Calculated properties

When a (100)-oriented surface of CaPdPtGe2 [P4/nmm, #129] (slab thickness = 6.5 Å) is calculated with PBEsol, the calculated electronic band gap is 0.0 eV.

We ran HSEsol on FeAl3 [P42/mnm, #136] and found that its calculated electronic band gap is 0.6 eV.